First-principles data

Bi2CoAlO6 (space group Pmm2) (-0.8% biaxial strain in the (001) plane) was studied in rev-vdW-DF2 (remark: not the ground state), where its maximum first-shell bond length around bismuth equals 2.321 angstrom and its ε<sub>⊥</sub> (normal to the (001) plane) equals 0.894 %.